Computed values

r²SCAN+rVV10 with HSE06 band edges run on Fd-3m MgAl2O4(100) on Cmcm Sr2Ta2O7(010), fit 2 finished: hole barrier from MgAl₂O₄ into Sr₂Ta₂O₇ = 0.174 eV, electron barrier from Sr₂Ta₂O₇ into MgAl₂O₄ = 3.09 eV
r²SCAN+rVV10 with HSE06 band edges run on MgAl₂Se₄(0001) (R3̄m) on BaTiO₃(100) (P4mm) finished: hole barrier from MgAl₂Se₄ into BaTiO₃ = 1.74 eV, electron barrier from BaTiO₃ into MgAl₂Se₄ = 0.413 eV
r²SCAN+rVV10 run on P-43m Cu3TaSe4(110) on Fd-3m Ge(110) finished: work of separation (WoS) = 0.890 J m-2, shortest distance across the interface = 2.34 Å, interfacial dipole shift = -0.741 eV
r²SCAN+rVV10 run on Pm-3n W(100) on P63/mmc C(0001), fit 2 finished: work of separation (WoS) = 0.958 J m-2, shortest distance across the interface = 2.29 Å, contact potential = 0.750 eV
r²SCAN+rVV10 run on SiO₂(001) (I4̄2d) on an AlN(101̄0) (P6₃mc) substrate finished: work of separation (WoS) = 1.87 J m-2, shortest distance across the interface = 1.71 Å, interfacial dipole shift = 2.02 eV
r²SCAN+rVV10 with HSE06 band edges run on K₃As(0001) (P6₃/mmc) contacted by ZrTe₂(0001) (P3̄m1), lattice match 2 (remark: this method failed a lab check: a barrier's change between two metals on one substrate) finished: n-type SBH = 0.398 eV, p-type SBH = 0.331 eV
r²SCAN+rVV10 run on Nb₂Se₃(101̄) (P2₁/m) on a CdSe(110) (F4̄3m) substrate finished: shortest distance across the interface = 3.04 Å, interfacial dipole shift = -0.0925 eV
dielectric-dependent PBE0 run on a-Ta₂Zr₂O₉/4H-SiC interface (remark: a learned potential made the glass) finished: calculated Eg of the dielectric = 5.55 eV
r²SCAN+rVV10 with HSE06 band edges run on Al(110) contact to GeS monolayer (remark: the sheet didn't stay whole; this method failed a lab check: a barrier's change between two contacts, against spectra) finished: n-type SBH = 1.06 eV, p-type SBH = 1.34 eV
r²SCAN+rVV10 run on KF(100) (Fm3̄m) on a SrO(100) (Fm3̄m) substrate finished: work of separation (WoS) = 0.884 J m-2, shortest distance across the interface = 2.60 Å, interfacial dipole shift = -1.10 eV
r²SCAN+rVV10 with HSE06 band edges run on I4/mmm Bi2O2Se(103) on R-3m Bi2GeTe4(0001) finished: hole barrier from Bi₂O₂Se into Bi₂GeTe₄ = -0.306 eV, electron barrier from Bi₂GeTe₄ into Bi₂O₂Se = 0.299 eV
r²SCAN+rVV10 run on BeO(101̄0) (P6₃mc) on a GeO₂(101) (P4₂/mnm) substrate finished: work of separation (WoS) = 1.92 J m-2, shortest distance across the interface = 1.59 Å, interfacial dipole shift = -0.505 eV
r²SCAN+rVV10 with HSE06 band edges run on CaSnO₃(010) (Pnma) on Si(100) (Fd3̄m), lattice match 3 finished: hole barrier from CaSnO₃ into Si = -3.22 eV, electron barrier from Si into CaSnO₃ = -0.123 eV
r²SCAN+rVV10 run on Pb₂ZrTiO₆(110) (I4mm) [perovskite (100)] on a PbTiO₃(100) (P4mm) substrate finished: work of separation (WoS) = 2.31 J m-2, shortest distance across the interface = 2.01 Å, interfacial dipole shift = -0.169 eV
r²SCAN+rVV10 run on La₂O₃(110) (Ia3̄) on a Cu₃TaS₄(110) (P4̄3m) substrate finished: shortest distance across the interface = 1.87 Å
r²SCAN+rVV10 run on Ba₂PCl(101̄4) (R3̄m) on a Ge(100) (Fd3̄m) substrate finished: work of separation (WoS) = 1.21 J m-2, shortest distance across the interface = 2.34 Å, interfacial dipole shift = -1.77 eV
r²SCAN+rVV10 run on Sn-terminated 211 MAX-type Ti₂SnC(0001) with a Na(110) overlayer finished: interfacial cleavage energy = 1.39 J m-2, work of adhesion (capped at twice the metal surface energy) = 0.526 J m-2, Young–Dupré contact angle = 0 degrees, interface distance d_int = 2.61 Å
r2SCAN run on tetragonal Ge₂PrRh₂ [I4/mmm, #139], partner: Mg(0001), face: (1 0 3) finished: work of adhesion Wad on Mg(0001) (r2SCAN) = 1.66 J m-2, r2SCAN wetting ratio with Mg(0001) = 1.363, interface energy γ_int with the (0001) face of magnesium from r²SCAN = 0.24 J m-2
r²SCAN+rVV10 with HSE06 band edges run on YScO₃(001) (Pnma) contacted by CoB(110) (Pnma) (remark: this method failed a lab check: a barrier's change between two metals on one substrate) finished: n-type SBH = 2.99 eV, p-type SBH = 3.31 eV
r2SCAN run on SrZnO2 [P3121] finished: formation energy from the elements = -2.3 eV/atom
r²SCAN+rVV10 run on TaN(100) (Fm3̄m) on a Mg₃Sb₂(0001) (P3̄m1) substrate, lattice match 2 (remark: this method failed a lab check: work of separation) finished: work of separation (WoS) = 1.25 J m-2
HSE06 + spin-orbit coupling run on interface of Hg₀.₁₈₇₅Zn₀.₆₈₇₅Cd₀.₁₂₅Te with InAs₀.₂₅P₀.₄₃₇₅Sb₀.₃₁₂₅ on a (110) CdSe₀.₇₅Te₀.₂₅ substrate finished: hole barrier from Hg₀.₁₈₇₅Zn₀.₆₈₇₅Cd₀.₁₂₅Te into InAs₀.₂₅P₀.₄₃₇₅Sb₀.₃₁₂₅ = -0.194 eV, calculated bandgap of Hg₀.₁₈₇₅Zn₀.₆₈₇₅Cd₀.₁₂₅Te = 1.31 eV, calculated bandgap of InAs₀.₂₅P₀.₄₃₇₅Sb₀.₃₁₂₅ = 0.194 eV
r2SCAN run on Co21Ga2B6 [Fm-3m] finished: volumetric mass density = 8.53 g cm⁻³, energy above the convex hull of competing phases = 33 meV/atom, cohesive energy per atom = 5.01 eV/atom, total DOS at the Fermi energy = 0.89 per eV per atom
r²SCAN+rVV10 run on ZnSe(110) (F4̄3m) on a BaSnO₃(110) (Pm3̄m) substrate finished: work of separation (WoS) = 1.18 J m-2, shortest distance across the interface = 1.99 Å, interfacial dipole shift = 1.32 eV
r²SCAN+rVV10 with HSE06 band edges run on OsAl₂(001) (I4/mmm) on HfO₂(001) (P4₂/nmc) finished: hole barrier from OsAl₂ into HfO₂ = 4.39 eV, electron barrier from HfO₂ into OsAl₂ = -0.884 eV
r²SCAN+rVV10 run on Ar(100) (Fm3̄m) on a La₂Si₂O₇(011) (P2₁/c) substrate finished: work of separation (WoS) = 0.163 J m-2, shortest distance across the interface = 3.26 Å, interfacial dipole shift = 0.0954 eV
r²SCAN+rVV10 run on LiC(011) (Immm) on a GaF₃(011̄2) (R3̄c) substrate finished: shortest distance across the interface = 1.93 Å
derived from HSE06 and from an estimate of the branch point (r²SCAN+rVV10) run on CuPt-ordered AsGa₂P [R3m, #160] finished: shifted CNL position E_CNL − EC = -1.474 eV
r²SCAN+rVV10 run on Fm-3m Al(111) on I4/mmm CaO2(001) (remark: this method failed a lab check: work of separation) finished: work of separation (WoS) = 8.25 J m-2
r²SCAN+rVV10 run on Pb(100) (Fm3̄m) on a ZnS(110) (F4̄3m) substrate, lattice match 2 finished: shortest distance across the interface = 2.88 Å, interfacial dipole shift = -0.887 eV
r²SCAN+rVV10 with HSE06 band edges run on BaTiO₃(100) (P4mm) on Cs₂S₃(010) (Cmc2₁) finished: hole barrier from BaTiO₃ into Cs₂S₃ = -1.54 eV, electron barrier from Cs₂S₃ into BaTiO₃ = -0.669 eV
r²SCAN+rVV10 with HSE06 band edges run on Rb₂Te(110) (Fm3̄m) on CuInSe₂(110) (I4̄2d) finished: hole barrier from Rb₂Te into CuInSe₂ = -0.717 eV, electron barrier from CuInSe₂ into Rb₂Te = 1.06 eV